Computed values

[HSE06 + SOC] copper gallium sulfide (Pmn21), holes: Seebeck coefficient at 600 K (doping 1e+18 per cm³) = 586 μV/K, Seebeck coefficient at 600 K (doping 1e+19 per cm³) = 390 μV/K, Seebeck coefficient at 600 K (doping 1e+20 per cm³) = 196 μV/K, Seebeck coefficient at 600 K (doping 1e+21 per cm³) = 40 μV/K